amorphous InZnO_x (In/Zn = 1/3), O atom (bonded to 4 Zn; 3.70 Å from the defect) at interstitial H (charge +1; as a hydroxyl; nearest metals Zn at 2.2 Å, Zn at 2.3 Å, Zn at 2.5 Å, Zn at 2.7 Å and Zn at 2.7 Å)
functional: HSE06 on r2SCAN geometries
remark: such values missed their lab check; a learned potential made the glass
electric quadrupole coupling constant C_Q of the O-17 nucleus: -2.16 MHz

amorphous InZnO_x (In/Zn = 5/1), O atom (bonded to 3 In; 2.92 Å from the defect) at an O vacancy holding one H (charge +1; as H on metal; the missing O was bonded to 2 In and 2 Zn; nearest metals Zn at 1.9 Å, In at 2.2 Å, In at 2.3 Å, Zn at 2.7 Å and In at 3.8 Å)
functional: r2SCAN
remark: such values missed their lab check; a learned potential made the glass
electric quadrupole coupling constant C_Q of the O-17 nucleus: 4.39 MHz
electric-field-gradient (EFG) asymmetry η: 0.74

amorphous InGaO_x (In/Ga = 2/1), O atom (bonded to 3 In; 3.31 Å from the defect) at an O vacancy (charge 0; the missing O was bonded to 1 In and 2 Ga; nearest metals Ga at 1.5 Å, In at 2.1 Å, Ga at 2.1 Å, In at 3.0 Å and In at 3.5 Å)
functional: r2SCAN
remark: such values missed their lab check; a learned potential made the glass
electric quadrupole coupling constant C_Q of the O-17 nucleus: 4.04 MHz
electric-field-gradient (EFG) asymmetry η: 0.31

amorphous InGaO_x (In/Ga = 1/5), O atom (bonded to 1 In and 2 Ga at 1.97 to 2.10 Å), quenched, defect-free, sample ID 4
functional: r2SCAN with semicore states
remark: such values missed their lab check; a learned potential made the glass
electric quadrupole coupling constant C_Q of the O-17 nucleus: 5.02 MHz

amorphous GaZnO_x (Ga/Zn = 1/1), O atom (bonded to 2 Ga and 1 Zn; 3.69 Å from the defect) at interstitial H (charge +1; as a hydroxyl; nearest metals Ga at 2.4 Å, Ga at 2.4 Å, Zn at 2.5 Å, Zn at 2.6 Å and Zn at 2.9 Å)
functional: LAK on r2SCAN geometries
remark: such values missed their lab check; a learned potential made the glass
electric quadrupole coupling constant C_Q of the O-17 nucleus: 5.76 MHz

amorphous InGaO_x (In/Ga = 1/1), O atom (bonded to 2 In and 2 Ga; 2.89 Å from the defect) at an O vacancy (charge 0; the missing O was bonded to 3 Ga; nearest metals Ga at 1.4 Å, Ga at 1.9 Å, Ga at 2.3 Å, In at 3.4 Å and Ga at 3.7 Å)
functional: LAK on r2SCAN geometries
remark: such values missed their lab check; a learned potential made the glass
electric quadrupole coupling constant C_Q of the O-17 nucleus: 3.48 MHz

amorphous oxide with a metal composition of In:Ga:Zn = 1:3:6, O atom (bonded to 2 Ga and 2 Zn; to 2 Ga and 1 Zn without the defect; 3.83 Å from the defect) at an O vacancy (charge +2; the missing O was bonded to 1 In and 3 Zn; nearest metals Zn at 2.2 Å, Zn at 2.2 Å, Zn at 2.3 Å, In at 2.4 Å and Zn at 3.0 Å)
functional: HSE06 on r2SCAN geometries
remark: such values missed their lab check; a learned potential made the glass; includes a lasting rearrangement of the glass
electric quadrupole coupling constant C_Q of the O-17 nucleus: 5.22 MHz

amorphous In-Ga oxide (In:Ga = 1:2), O atom (bonded to 2 In and 1 Ga; 2.84 Å from the defect) at an O vacancy holding two H (charge +2; as one H on metal and a hydroxyl; the missing O was bonded to 2 In and 1 Ga; nearest metals Ga at 1.9 Å, In at 2.3 Å, In at 2.4 Å, In at 3.4 Å and Ga at 3.5 Å)
functional: LAK on r2SCAN geometries
remark: such values missed their lab check; a learned potential made the glass; includes a lasting rearrangement of the glass
electric quadrupole coupling constant C_Q of the O-17 nucleus: 5.25 MHz

amorphous Ga-Zn oxide (Ga:Zn = 5:1), O atom (bonded to 3 Ga and 1 Zn; to 2 Ga and 1 Zn without the defect; 2.74 Å from the defect) at an O vacancy holding one H (charge +1; as H on metal; the missing O was bonded to 3 Ga; nearest metals Ga at 1.6 Å, Ga at 1.9 Å, Ga at 3.0 Å, Ga at 3.2 Å and Ga at 3.6 Å)
functional: r2SCAN
remark: such values missed their lab check; a learned potential made the glass; includes a lasting rearrangement of the glass
electric quadrupole coupling constant C_Q of the O-17 nucleus: 1.94 MHz
electric-field-gradient (EFG) asymmetry η: 0.86

amorphous InZnO_x (In/Zn = 1/1), O atom (bonded to 3 In and 1 Zn at 1.95 to 2.18 Å), quenched, defect-free, sample ID 7
functional: r2SCAN with semicore states
remark: such values missed their lab check; a learned potential made the glass; the sign means little, as η is near 1
electric quadrupole coupling constant C_Q of the O-17 nucleus: -1.59 MHz

amorphous GaZnO_x (Ga/Zn = 2/1), O atom (bonded to 2 Ga and 1 Zn; 3.59 Å from the defect) at an O vacancy (charge 0; the missing O was bonded to 2 Ga and 1 Zn; nearest metals Ga at 1.6 Å, Zn at 1.8 Å, Ga at 2.3 Å, Ga at 2.5 Å and Zn at 3.4 Å)
functional: r2SCAN
remark: such values missed their lab check; a learned potential made the glass
electric quadrupole coupling constant C_Q of the O-17 nucleus: 5.50 MHz
electric-field-gradient (EFG) asymmetry η: 0.33

amorphous oxide with a metal composition of In:Ga:Zn = 2:3:1, O atom (bonded to 1 In, 2 Ga and 1 Zn at 1.89 to 2.27 Å), quenched, defect-free, sample ID 8
functional: LAK on r2SCAN geometries
remark: such values missed their lab check; a learned potential made the glass
electric quadrupole coupling constant C_Q of the O-17 nucleus: 3.47 MHz

amorphous GaZnO_x (Ga/Zn = 1/5), O atom (bonded to 4 Zn; 3.50 Å from the defect) at an O vacancy (charge +2; the missing O was bonded to 4 Zn; nearest metals Zn at 2.1 Å, Zn at 2.6 Å, Zn at 2.7 Å, Zn at 2.8 Å and Zn at 3.4 Å)
functional: LAK on r2SCAN geometries
remark: such values missed their lab check; a learned potential made the glass
electric quadrupole coupling constant C_Q of the O-17 nucleus: -2.97 MHz

amorphous oxide with a metal composition of In:Ga:Zn = 5:1:6, O atom (bonded to 1 In and 2 Zn; to 1 In and 3 Zn without the defect; 2.79 Å from the defect) at an O vacancy (charge 0; the missing O was bonded to 2 In and 1 Ga; nearest metals In at 1.6 Å, Ga at 1.7 Å, In at 2.4 Å, Zn at 3.3 Å and In at 3.6 Å)
functional: r2SCAN
remark: such values missed their lab check; a learned potential made the glass; it may ionize in a larger cell
electric quadrupole coupling constant C_Q of the O-17 nucleus: 2.72 MHz
electric-field-gradient (EFG) asymmetry η: 0.38

amorphous In-Ga-Zn oxide (In:Ga:Zn = 5:1:3), O atom (neighbours Zn at 1.91 Å (which has 4 O), Zn at 1.93 Å (4 O), In at 2.12 Å (4 O); 2.85 Å from the defect) at an O vacancy holding two H (charge 0; as two H on metals; the missing O was bonded to 2 In, 1 Ga and 1 Zn; nearest metals Zn at 2.1 Å, Ga at 2.1 Å, In at 2.2 Å, In at 2.3 Å and In at 3.4 Å)
functional: LAK on r2SCAN geometries
remark: such values missed their lab check; a learned potential made the glass
electric quadrupole coupling constant C_Q of the O-17 nucleus: 4.03 MHz
electric-field-gradient (EFG) asymmetry η: 0.34

amorphous In-Ga-Zn oxide (In:Ga:Zn = 3:1:1), O atom (bonded to 3 In and 1 Ga at 1.89 to 2.29 Å), defect-free, quenched sample 6
functional: LAK on r2SCAN geometries
remark: such values missed their lab check; a learned potential made the glass; the sign means little, as η is near 1
electric quadrupole coupling constant C_Q of the O-17 nucleus: -2.15 MHz

amorphous In-Zn oxide (In:Zn = 2:1), O atom (bonded to 3 In and 1 Zn; 2.68 Å from the defect) at an O vacancy holding one H (charge -1; as H on metal; the missing O was bonded to 3 In; nearest metals In at 1.9 Å, In at 2.0 Å, In at 2.7 Å, Zn at 3.0 Å and Zn at 3.1 Å)
functional: HSE06 on r2SCAN geometries
remark: such values missed their lab check; a learned potential made the glass; it may ionize in a larger cell; metals trap two of the electrons, and in HSE06 such forms are almost never as stable as charge +1
electric quadrupole coupling constant C_Q of the O-17 nucleus: 1.70 MHz

amorphous oxide with a metal composition of In:Ga:Zn = 10:1:1, O atom (bonded to 3 In; 2.71 Å from the defect) at an O vacancy holding one H (charge -1; as H on metal; the missing O was bonded to 3 In; nearest metals In at 1.8 Å, In at 2.2 Å, In at 2.2 Å, In at 2.9 Å and In at 3.6 Å)
functional: LAK on r2SCAN geometries
remark: such values missed their lab check; a learned potential made the glass; it may ionize in a larger cell; metals trap two of the electrons, and in HSE06 such forms are almost never as stable as charge +1
electric quadrupole coupling constant C_Q of the O-17 nucleus: 4.95 MHz

amorphous oxide with a metal composition of In:Ga:Zn = 3:2:1, O atom (bonded to 2 Ga and 1 Zn; 3.80 Å from the defect) at interstitial H (charge -1; as H on metal; nearest metals In at 1.8 Å, In at 1.9 Å, In at 2.7 Å, In at 3.0 Å and Zn at 3.2 Å)
functional: HSE06 on r2SCAN geometries
remark: such values missed their lab check; a learned potential made the glass; usually not the lowest form at this charge
electric quadrupole coupling constant C_Q of the O-17 nucleus: 5.62 MHz

amorphous oxide with a metal composition of In:Ga:Zn = 1:4:1, O atom (bonded to 1 In and 2 Ga at 1.83 to 2.13 Å), quenched, defect-free, sample ID 5
functional: r2SCAN with semicore states
remark: such values missed their lab check; a learned potential made the glass
electric quadrupole coupling constant C_Q of the O-17 nucleus: 6.49 MHz

amorphous In-Ga oxide (In:Ga = 3:1), O atom (bonded to 3 In and 1 Ga at 2.02 to 2.60 Å), defect-free, quenched sample 7
functional: r2SCAN with semicore states
remark: such values missed their lab check; a learned potential made the glass
electric quadrupole coupling constant C_Q of the O-17 nucleus: 3.46 MHz

amorphous InGaZnO4, O atom (bonded to 2 In and 2 Zn; 3.30 Å from the defect) at interstitial H (charge +1; as a hydroxyl; nearest metals In at 2.5 Å, Zn at 2.5 Å, Zn at 2.5 Å, Ga at 2.8 Å and Zn at 3.1 Å)
functional: LAK on r2SCAN geometries
remark: such values missed their lab check; a learned potential made the glass
electric quadrupole coupling constant C_Q of the O-17 nucleus: 2.98 MHz

amorphous oxide with a metal composition of In:Ga:Zn = 1:2:1, O atom (bonded to 4 In; 3.28 Å from the defect) at an O vacancy with one H 2.3 Å away (charge -1; as H on metal; the missing O was bonded to 1 In, 2 Ga and 1 Zn; the metals nearest to the vacant site are Ga at 1.6 Å, In at 1.7 Å, Ga at 2.5 Å, Zn at 2.6 Å and In at 3.7 Å)
functional: LAK on r2SCAN geometries
remark: such values missed their lab check; a learned potential made the glass; metals trap two of the electrons, and in HSE06 such forms are almost never as stable as charge +1
electric quadrupole coupling constant C_Q of the O-17 nucleus: -1.62 MHz

amorphous oxide with a metal composition of In:Ga:Zn = 2:1:3, O atom (bonded to 2 In, 1 Ga and 1 Zn; to 1 In, 1 Ga and 1 Zn without the defect; 2.76 Å from the defect) at an O vacancy (charge +2; the missing O was bonded to 3 In and 1 Zn; nearest metals In at 2.3 Å, In at 2.3 Å, In at 2.4 Å, Zn at 2.8 Å and Zn at 3.3 Å)
functional: HSE06 on r2SCAN geometries
remark: such values missed their lab check; a learned potential made the glass
electric quadrupole coupling constant C_Q of the O-17 nucleus: 4.06 MHz